{"compound": "VS", "space_group": "Pmmn, #59", "method": "r²SCAN+rVV10", "maximum local magnetic moment [μB]": 2.31, "spontaneous magnetization [T]": 0.00, "FM stabilisation energy against the most favourable competing order [meV per magnetic atom]": -263}
{"compound": "Cs2CrVF6", "space_group": "I4/mmm, #139", "method": "r2SCAN", "mean atomic volume [Å³ per atom]": 16.3}
{"compound": "corundum-type Tl2O3", "method": "r2SCAN", "formation energy from the elements [eV atom⁻¹]": -0.76, "experiment": "Tl2O3 (Ia-3): formation enthalpy -93.3 kcal/mol (298 K)"}
{"compound": "CaSO4", "space_group": "Fmm2, #42", "system": "gap: HSE06, wavelength: 589, thickness: 500", "method": "r²SCAN with independent particles and HSE06's gap, where absorption reaches 1 per μm", "remark": "by direct transitions alone, 0.86 eV above the indirect gap", "photon energy at α = 1 × 10⁴ cm⁻¹ [eV]": 8.87}
{"compound": "InCrO3", "space_group": "R-3, #148", "system": "start: HSE06", "method": "spin-polarised G0W0 from HSE06", "onset of empty d states above EC in HSE06-based G0W0 [eV]": 0.68}
{"compound": "BaBiO3", "space_group": "Imma, #74", "method": "r2SCAN", "formation energy from the elements [eV atom⁻¹]": -1.98}
{"compound": "CsLuO2", "space_group": "R-3m, #166", "method": "r2SCAN", "D_calc [g/cc]": 7.93, "decomposition energy ΔEd (compound minus competing phases) [meV atom⁻¹]": 0, "E_coh [eV atom⁻¹]": 5.50, "experiment": "CsLuO2 (phase not stated): density 7.8 g/cm³"}
{"compound": "Sc5Fe2Sb", "space_group": "I4/mcm, #140", "method": "PBE", "mean atomic volume [Å³ per atom]": 20.6}
{"compound": "Li6PdBr6Cl2", "space_group": "I4/mmm, #139", "method": "r2SCAN", "mean atomic volume [Å³ per atom]": 21.3}
{"compound": "Ni3GeAs5", "space_group": "Pmn21, #31", "method": "r2SCAN", "magnetic moment [μ_B/atom]": 0.00}
{"compound": "K2NiO2", "space_group": "I4/mmm", "method": "r²SCAN+rVV10", "D_calc [g/cc]": 2.92, "decomposition energy ΔEd (compound minus competing phases) [meV atom⁻¹]": -18, "E_coh [eV atom⁻¹]": 3.84}
{"compound": "Cr8O21", "space_group": "P-1, #2", "method": "r²SCAN+U", "magnetic moment [μ_B/atom]": 0.00}